Ti3PtC2 [P6_3/mmc, hexagonal], neutral carbon vacancy (VC), 48-atom cell, from the pure elements; GGA-PBEsol; energy of formation 2.03 eV
Ir3In7 [Im-3m, cubic], neutral iridium-on-indium antisite defect (IrIn) (7-fold site), 40-atom cell, Ir-rich; MACE-MPA-0 (machine-learned potential); energy of formation 1.07 eV
CdBr2 [P63mc], sheet, 2 layers; PET-MAD-S 1.6+D3(BJ) (machine-learned potential); energy of cleavage 0.24 J m⁻²
MgHg4Te5 [Cm, monoclinic], neutral tellurium vacancy (VTe) (site 2 of 5), 30-atom cell, from the pure elements; vdW-DF-C09 (remark: doubtful: it includes the strain energy of another functional's geometry); energy of formation 2.00 eV